First-principles data

When the initial uptake of tetrakis(dimethylamido)hafnium after the inhibitor 3-hexyne (100 Pa; a layer with a one-molecule gap in each cell wherever it stays) on clean W(110) vs. a-Si3N4 bearing 4.3 NH2/nm² and 4.3 NH/nm² (precursor pressure of 10 Pa) is calculated with transition-state theory on rev-vdW-DF2//r2SCAN+rVV10 (no better than guessing on published processes) (remark: this method missed its lab check on sticking probabilities; first steps on ideal surfaces, not a film's selectivity; one patch of a glass that a learned potential made; the slab has a lower form; this approach missed its lab check on selectivity; uptake on W(110) is rough), the log10[uptake rate on W(110) / uptake rate on Si3N4] at 150 °C is -6.9, the log10[uptake rate on W(110) / uptake rate on Si3N4] at 250 °C is -5.6 and the log10[uptake rate on W(110) / uptake rate on Si3N4] at 350 °C is -4.7.